Computed values

trigonal LuMn2O6 (P-31m) was studied in r²SCAN, where its lowest optical phonon at the zone centre (negative if imaginary) equals 144.6 cm⁻¹.
Within HSE, triclinic BeCu2SnSeS3 (P1) (at 5 GPa) is found to have a lowest optical phonon at the zone centre (negative if imaginary) of 69.71 cm⁻¹.
Within HSE, TlHHfF6 (P1) is found to have a lowest optical phonon at the zone centre (negative if imaginary) of 31.31 cm⁻¹.
tetragonal Rb2CdF2Cl2 (I4/mmm) (at 6 GPa) was studied in r2SCAN+D4, where its lowest optical phonon at the zone centre (negative if imaginary) equals 63.03 cm⁻¹, its mean electronic relative permittivity equals 2.688, its long-wavelength refractive index (mean over directions) equals 1.639 and its birefringence (extraordinary less ordinary index) equals 0.061.
rhombohedral In5PSb4 (R3m) (-3% biaxial strain in the (0001) plane) was studied in MACE-MPA-0 (machine-learned potential), where its lowest optical phonon at the zone centre (negative if imaginary) equals 23.02 cm⁻¹.
La6Te4SO (C2/m) was studied in PET-MAD-S 1.6 (machine-learned potential), where its lowest optical phonon at the zone centre (negative if imaginary) equals 49.09 cm⁻¹.
Within r²SCAN, rhombohedral CsIrS2 (R3m) is found to have a lowest optical phonon at the zone centre (negative if imaginary) of 65.23 cm⁻¹, a mean lattice thermal conductivity at 300 K of 12.39 W/(m K), a lattice thermal conductivity across the c axis at 300 K of 16.89 W/(m K), a lattice thermal conductivity along the c axis at 300 K of 3.394 W/(m K) and a mean lattice thermal conductivity at 300 K with a single isotope of each element of 12.51 W/(m K).
Within r²SCAN, trigonal GaBP2 (P3m1) (+3% biaxial strain in the (0001) plane, other dimensions held) is found to have a lowest optical phonon at the zone centre (negative if imaginary) of 76.56 cm⁻¹.
Within PET-OMat-S (machine-learned potential), LiMoOsAl (F-43m) (-2.4% biaxial strain in the (001) plane) is found to have a lowest optical phonon at the zone centre (negative if imaginary) of 186.1 cm⁻¹.
tetragonal AgInGeSe4 (I-4) (+1% uniaxial strain along [001]) was studied in GGA-PBEsol, where its lowest optical phonon at the zone centre (negative if imaginary) equals 48.69 cm⁻¹.
Heusler Co2MnSb (Fm-3m) (at 3 GPa) was studied in CHGNet 0.3.0 (machine-learned potential), where its lowest optical phonon at the zone centre (negative if imaginary) equals 79.38 cm⁻¹.
Mg2In2Se3Te2 (P-3m1) was studied in r2SCAN+D3(BJ), where its lowest optical phonon at the zone centre (negative if imaginary) equals 22.26 cm⁻¹.